Simulation summary

When Ga2 H2 Pb1 [P-3m1] is calculated with PET-OMat-S (machine-learned potential), the Voigt–Reuss–Hill shear modulus is 9.93 GPa, the isotropic Young's modulus in the Voigt–Reuss–Hill (VRH) scheme is 27.50 GPa, the elastic stiffness c11 is 78.13 GPa, the elastic stiffness c12 is 50.14 GPa, the elastic stiffness c13 is 27.31 GPa and the elastic stiffness c33 is 36.97 GPa. We ran revPBE on MgSnAs2 [P3m1] (remark: doubtful) and found that its Voigt–Reuss–Hill shear modulus is 16.77 GPa, its isotropic Young's modulus in the Voigt–Reuss–Hill (VRH) scheme is 44.07 GPa, its elastic stiffness c11 is 69.39 GPa, its elastic stiffness c12 is 37.28 GPa, its elastic stiffness c13 is 19.61 GPa and its elastic stiffness c33 is 66.80 GPa.